DFT results

Mg₂C₃ (C2/m, monoclinic), -1.5% biaxial strain in the (100) plane; DFT-HSE06; theoretical band gap E_g 2.7 eV
Pb₅SSe₂Te₂ (R3m, rhombohedral); DFT (LDA); theoretical band gap E_g 0.2 eV